Computed values

Task: estimate the DD-PBE0 on HSE06 geometries result for a N–Ca defect pair (NO–CaHf) in monoclinic hafnium oxide (charge +1, spin 1, on the O site with 3 Hf at a mean 2.08 Å, about C1 symmetry, nucleus: Hf with 7 O at 2.06 to 2.30 Å and 1 N at 2.93 Å, 2.93 Å from the atom with the most spin) (remark: the isotropic part lacks core polarization).
Answer: ¹⁷⁷Hf Fermi contact hyperfine interaction 7.56 MHz and ¹⁷⁷Hf anisotropic hyperfine parameter b (A∥ = a + 2b) 0.88 MHz

Task: estimate the PBEsol on HSE06 geometries result for a substitutional Mn impurity at the Hf site (MnHf) in hafnon (hafnium silicate) (charge -1, spin 2, about C2v symmetry, nucleus: Hf with 8 O at 2.01 to 2.28 Å, 3.64 Å from the atom with the most spin, mean of 2 alike) (remark: hardly checked against measurements for such a metal; the isotropic part lacks core polarization).
Answer: ¹⁷⁷Hf Fermi contact hyperfine interaction 0.57 MHz and ¹⁷⁷Hf anisotropic hyperfine parameter b (A∥ = a + 2b) 0.15 MHz